First-principles data

When a Zn atom (bonded to 4 O at 1.90 to 2.01 Å) in amorphous InGaZnO4 (a-InGaZnO4) (defect-free, quenched sample 8) is calculated with r²SCAN (remark: such values missed their lab check; a learned potential made the glass), the ⁶⁷Zn quadrupolar coupling constant C_Q is -12.8 MHz and the electric-field-gradient (EFG) asymmetry η is 0.39.